[DFT-HSE06] hexagonal Te1 Zn1 in P6422, zinc-site palladium, 1 out of 12: calculated widest gap in the density of states around E_F = 0.413 eV, calculated occupied-unoccupied gap = 0.000 eV [lab value: undoped Te1 Zn1 (F-43m): band gap = 2.26 eV (298 K)]
[DFT-HSE06] La3Fe5O12 garnet, lanthanum-site strontium, 1 out of 12: calculated widest gap in the density of states around E_F = 2.490 eV, total spin magnetic moment of the cell = 99 μB, largest on-site spin moment = 4.245 μB
[DFT-HSE06] trigonal Cd2 O1 S1 in P3m1, neutral sulfur monovacancy, supercell of 36 atoms: calculated widest gap in the density of states around E_F = 1.137 eV, calculated occupied-unoccupied gap = 1.137 eV
[SOGGA] orthorhombic Ga2 Ge1 O4 in Ama2, gallium-site aluminum, 1 out of 12: calculated widest gap in the density of states around E_F = 3.322 eV, calculated occupied-unoccupied gap = 3.322 eV